First-principles data

r2SCAN+rVV10 run on C16H6O10Ti2 (I4122) finished: electron effective mass mn* (density of states) = 11 m₀, effective density of states in the conduction band at room temperature = 8.8e+20 cm^-3, energy difference between the first and second conduction bands = 0.00 eV, valence-band density-of-states effective mass = 18 m₀, effective density of states for holes at room temperature = 1.9e+21 cm^-3, energy separation ΔE to the next valence band = 0.00 eV